Task: estimate the r2SCAN+rVV10 result for triclinic IrNb9S20 in P-1, no. 2.
Answer: DOS at EF 0.31 per eV per atom

Q: What does r²SCAN give for orthorhombic As5Ca3Ni6 in Pmmn, no. 59?
A: The cell volume per atom is 16.2 Å³/atom.

Q: What does r²SCAN give for YCu11Si in C2/m?
A: The ħω_p (intraband, unscreened) is 4.90 eV, the minimum unscreened plasma energy over polarizations is 4.42 eV, the lowest plasmon excitation energy is 13.13 eV, the localized surface plasmon resonance quality factor −ε1/ε2 at 633 nm is 0.85, the opaque-surface solar absorptance α_sol is 29 % and the luminous transmittance T_lum for a 10 nm thin film is 29 %.

Task: estimate the r2SCAN+rVV10 result for orthorhombic ClK3OS3W in Pca21, no. 29.
Answer: band gap pressure coefficient -2.8 meV/GPa, calculated band-gap deformation potential dE_g/d ln V 0.06 eV, calculated dE_g^dir/d ln V 0.06 eV and modulus of hydrostatic compression 22.4 GPa